Calculated properties

[r²SCAN+rVV10] BF₆P (P2₁2₁2₁): calculated band gap = 5.85 eV
[r2SCAN] SnSr₃OSe₄ (Cmc2₁): calculated band gap = 2.17 eV
[HSE06] Ca₃O₂Br₂ (C2/m): calculated band gap = 4.77 eV
[HSE06] MgCO3·5H2O (P-1): calculated band gap = 6.69 eV
[r2SCAN] Ti₄As₃ (I4̄3d): calculated band gap = 0.00 eV
[r2SCAN] LaN (Pm3̄m): calculated band gap = 0.00 eV
[HSE06] ScMoB₂O₆ (C2/c): calculated band gap = 3.21 eV
[r²SCAN+rVV10] WMg₂Se₄ (P2₁/c): calculated band gap = 1.51 eV
[HSE06] V₂Zn₂O₇ (P1̄): calculated band gap = 4.32 eV
[r²SCAN+rVV10] TcCCl₇ (P1̄): calculated band gap = 1.66 eV
[r2SCAN] Pd₃B (Pnma): calculated band gap = 0.00 eV [observed: band gap 0 eV (metallic, no gap)]
[HSE06] Mg6CoFe17O31N (P1): calculated band gap = 1.99 eV